| compound | space group | system | theory | result |
|---|---|---|---|---|
| CaH₂ | P4₂/mnm | - | HSE06@PBE | calculated VBM–CBM gap 4.00 eV |
| BaCO3 | Pnma | (001) surface, 13.3 Å film | DFT-LDA | mean nearest-neighbour (NN) spacing 1.562 angstrom; geometric slab thickness excluding atomic radii 11.65 angstrom; shortest interatomic distance d_min 1.277 angstrom |